First-principles data

Compound	Space group	System	Functional	Remark	Substitution energy E_sub [eV]
YBaSe2F	#123	point defect In_Y, 1-in-8 replacement	DFT-PBEsol	-	4.48
strontium calcium arsenide (SrCa2As2)	#164	point defect Lu_Ca, 1-in-12 replacement	r²SCAN+D3(BJ)-ATM	-	0.84
tin germanide (SnGe11)	#5	point defect B_Ge (site 4 of 6), 1-in-22 replacement	DFT-PBEsol	-	1.28
Co5Ni2Ga	Amm2	Cd substituting for Ga, 1 in 4	PET-OMat-S (machine-learned potential)	-	1.99
In3Se4	R-3m	Mo substituting for In (6-fold site), 1 in 12	DFT-HSE06	doubtful: it includes the strain energy of another functional's geometry	0.91
ordered Mg1.5Zn0.5SnO3	#6	point defect Pb_Sn (site 1 of 2), 1-in-4 replacement	r²SCAN+D3(BJ)	-	0.03
yttrium nickel phosphide (YNiP2)	#119	point defect Se_P, 1-in-18 replacement	DFT-r2SCAN	-	0.19
L12 Ni3Mn	-	point defect Ga_Ni, 1-in-24 replacement	SevenNet-0 (machine-learned potential)	-	-0.44